Calculated properties

HSE06 on r2SCAN+rVV10 geometries predicts that a 5-layer stack of MoS2 in AbA BcB CbC AcA CbC stacking (sites lettered from the bottom, anions in capitals) (remark: not checked against measurements) has a calculated band gap of 1.50 eV.
r2SCAN+rVV10 predicts that orthorhombic antipolar Hf₀.₅Zr₀.₅O₂ (space group No. 61, Pbca) containing lanthanum on 6.25% of its cation sites and charge-balancing oxygen vacancies on 1.56% of its O sites (clamped to the polar phase's (111) plane at -3% biaxial strain, in its own lowest orientation, one quasi-random Hf15Zr15La2O63 cell) (remark: not checked against measurements) has a calculated band gap (counting any defect levels) of 3.91 eV.